MACE-MPA-0 (machine-learned potential) predicts that Ga₄Al₃PAs₆ (R3m) (at the lattice parameters of In₄Al₃PAs₆) has a lowest optical phonon at the zone centre (negative if imaginary) of 32.90 cm⁻¹.
HSE06 gives InAl₂As₂P (Pm) a calculated smallest direct gap of 2.243 eV.
HSE06 gives hexagonal GeSb4Te7 (P-3m1) (+0.8% uniaxial strain along [1-100]) a calculated smallest direct gap of 0.513 eV.
CHGNet 0.3.0 (machine-learned potential) predicts that rock-salt InTe (-3% uniaxial deformation along [111], cell otherwise fixed) has an energy relative to the unstrained cell of 3.094 meV/atom and a uniaxial stress, positive in tension of -1.110 GPa.
PBEsol gives Ti₂Sn₃C₅ (R3m) a bulk modulus of 147 GPa.
BEEF-vdW predicts that Ag₂CuSiSSe₃ (Cm) (at the lattice parameters of Ag₂CdSiSSe₃) has a density of states within about 0.2 eV of the Fermi level of 0.800 states/eV per atom.
PBEsol gives La₄Mg₃Ga (R3̄m) (ε_[11̄00] = +1.5%, uniaxial) a lowest optical phonon at the zone centre (negative if imaginary) of 63.79 cm⁻¹.
PBEsol gives Rb₂CsKAg₄Se₄ (C2/m) (at the lattice parameters of Rb₂CsKAg₄Te₄) (remark: without LO-TO splitting) a highest zone-center phonon of 129 cm⁻¹.
r2SCAN predicts that RbK₃Na₄S₄ (I4mm) (+1.8% [100]/[001] shear strain) has a lowest optical phonon at the zone centre (negative if imaginary) of 71.61 cm⁻¹, a mean electronic relative permittivity of 3.260 and a long-wavelength refractive index (mean over directions) of 1.805.
r2SCAN gives VZn₃Ga₃ (R3̄m) a resistivity from phonons at 300 K (in the basal plane) of 13.44 μΩ cm, a resistivity from phonons at 300 K (along c) of 21.08 μΩ cm, an electron-phonon coupling constant λ of 0.314 and an electrons' mean free path at 300 K of 10.10 nm.
r²SCAN+D3(BJ) gives Sb₂S₂Te (R3̄m) a volume of 27 Å³ per atom.
HSE12 gives ScZrIn (I4mm) (remark: without LO-TO splitting) a highest zone-center phonon of 246 cm⁻¹.
r2SCAN predicts that PdPtAl4 (P4/mmm) has a density of 6.626 g/cm³, a mean distance to the nearest neighbour of 2.552 Å, a mean distance from Pd to its 8 nearest neighbours of 2.557 Å and a mean distance from Pt to its 8 nearest neighbours of 2.551 Å.
HSE06 gives FeCuC5N6O (I4mm) (+2.4% biaxial strain in the (001) plane) a calculated band gap of 4.0 eV.
MACE-MPA-0 (machine-learned potential) gives InAl₆P₇ (Imm2) (remark: without LO-TO splitting) a highest zone-center phonon of 449 cm⁻¹.
PBEsol predicts that Ta2PtPd (Cmmm) (+1.5% biaxial strain in the (001) plane, other dimensions held) has a calculated band gap of 0.0 eV.